DFT results

compound  symmetry  case  method  remark  surface energy [J/m²]
PbInTe2  R-3m  (11-26) surface  r2SCAN+rVV10  -  0.40
PtAgBi2 intermetallic  P-3m1  (02-21) slab  r²SCAN  -  0.63
Ga4GeSb2Te  I-4  (102) surface  r²SCAN  -  0.59
LaSeS(100) surface  P21/c  -  r²SCAN  -  0.63
nickel telluride Ni2Te  P-3m1  (0001) slab, no spin  LDA  -  0.15
cadmium indium bromide CdInBr3  Pnma  (110) slab  r2SCAN+rVV10  perhaps lowered by a distortion  0.29
CuB4O7  Cmcm  (110) surface  r2SCAN+U+rVV10  -  0.65
Au5In intermetallic  R32  (11-20) slab  r²SCAN  -  0.76
zirconium aluminum nitride Zr6AlN  R-3  (21-31) slab  r²SCAN  -  1.81
SmCu4Ag intermetallic  F-43m  (211) slab  r²SCAN  -  1.50
monoclinic Ga2S3  Cc  (201) surface  r2SCAN+rVV10  -  0.57
SrGe4O9(10-10) surface  P321  -  r²SCAN  -  1.15
Nb5Cu intermetallic  P4/mmm  (102) slab  r²SCAN  -  2.39
double perovskite Sr2CaMoO6(111) surface  -  -  r²SCAN  -  1.03
silver zinc indium sulfide Ag2ZnIn2S5  C2  (110) slab  r²SCAN  -  0.44
lanthanum gallium telluride LaGaTe2  P21/m  (011) slab  r2SCAN+rVV10  -  0.56